First-principles data

HISS predicts that the PtAg₃ (112̄0) surface (R3̄m) (slab thickness = 8.4 Å) (remark: doubtful: it includes the strain energy of another functional's geometry) has a surface energy of 1.2 J/m².
GGA-PBEsol gives CoNi4Cu (P4/mmm) a transverse speed of sound in a polycrystal of 3.270 km/s and an elastic Debye temperature of 496.6 K.
GGA-PBEsol predicts that BaAg3In4 (P4/mmm) has a bulk modulus of 55 GPa.
HSE gives the NiZrGeAs (100) surface (P4/nmm) (slab thickness = 3.7 Å) (remark: doubtful) a density of states within about 0.2 eV of the Fermi level of 0.373 states/eV per atom.
HSE predicts that CeRu4Sn6 (I-42m) (remark: doubtful: it includes the strain energy of another functional's geometry) has a formation energy of -0.5 eV per atom.
GGA-PBEsol gives the TiTa₂NbC₄ (110) surface (P4mm) (slab thickness = 6.6 Å) a calculated band gap of 0.0 eV.
TM gives Pt6GaGe (I-42m) a density of states within about 0.4 eV of the Fermi level of 0.487 states/eV per atom.
GGA-PBEsol gives a substitutional silicon impurity at the aluminum site (SiAl) (next to 6 Al and 8 Cu) in CoCu₃Al₄ (P4/mmm) (1 in every 16 substituted) a substitution energy of 0.9 eV.
TASK predicts that InGaO₃ (Cmc2₁) has a median energy of the optical transitions of 11.12 eV.
r²SCAN gives a substitutional gold impurity at the nickel site (AuNi) (next to 2 Cu, 6 Fe and 4 Ni) in Fe₅Ni₆Cu (Cmmm) (1 in every 18 substituted) a density of states within about 0.4 eV of the Fermi level of 0.611 states/eV per atom, a spin polarisation near the Fermi level of -57.69 %, a net spin moment of the cell of 56.53 μB and a largest spin moment on one atom of 3.151 μB.
SevenNet-l3i5 (machine-learned potential) gives the Ag₄Sn (101) surface (I4/m) (slab thickness = 3.5 Å) a surface energy of 0.8 J/m².
HSE predicts that Mg₂AuAg (Fm3̄m) has a calculated band gap of 0.0 eV.
r²SCAN predicts that the Co₄PdNi (110) surface (Amm2) (slab thickness = 5.4 Å) has a density of states within about 0.2 eV of the Fermi level of 0.917 states/eV per atom, a spin polarisation near the Fermi level of -71.78 % and a largest spin moment on one atom of 2.098 μB.
mBEEF predicts that TaPt₃Se₆Te₂ (P3m1) has a density of states within about 0.4 eV of the Fermi level of 0.334 states/eV per atom.
HSE12 predicts that Mg2Pd5Au5 (C2/m) has a density of states within about 0.4 eV of the Fermi level of 0.229 states/eV per atom.
GGA-PBEsol gives W substituting for La in rhombohedral LaAlO3 (R-3c) (1 in 8) a net spin moment of the cell of 3 μB.
r²SCAN gives a neutral tin self-interstitial (Snᵢ) in Ba₂TiSnO₆ (Amm2) (supercell of 30 atoms) a largest shift of a host atom of 0.898 Å.
LDA predicts that the (001) surface of K2Ag2GeS4 (Fddd) (10.4 Å film) (remark: doubtful: it includes the strain energy of another functional's geometry) has a surface energy of 0.3 J/m².
PET-OMat-S (machine-learned potential) gives Ba substituting for K (site 2 of 2) in K2InBiCl6 (R3) (1 in 8) a substitution energy of -1.2 eV.
GGA-PBEsol predicts that a substitutional palladium impurity at the gold site (PdAu) (11-fold site) in ZrAu₃Al₂ (P6₃/mmc) (1 in every 18 substituted) has a density of states within about 0.4 eV of the Fermi level of 0.422 states/eV per atom.
HSE06+D3(BJ) predicts that a neutral As vacancy (site 4 of 4) in As8Te3 (C2/m) (33-atom cell) (remark: doubtful: the average over energy may be far from the value at the Fermi level itself, and can even change the other way) has a density of states within about 0.4 eV of the Fermi level of 0.226 states/eV per atom.
GGA-PBEsol predicts that a substitutional fluorine impurity at the oxygen site (FO) (4-fold site) in perovskite GdCrO₃ (1 in every 24 substituted) (remark: not the ground state) has a substitution energy of 0.8 eV.
optB88-vdW gives a substitutional tungsten impurity at the zinc site (WZn) in β-NaFeO2-type ZnGeN₂ (1 in every 8 substituted) (remark: doubtful: the moment doesn't fit the electron count, so bands are partly filled on this k-mesh) a net spin moment of the cell of 0.874 μB and a largest spin moment on one atom of 0.618 μB.
r²SCAN+SOC gives Ti₅Ge₃ (P6₃/mcm) a density of states within about 0.4 eV of the Fermi level of 0.672 states/eV per atom.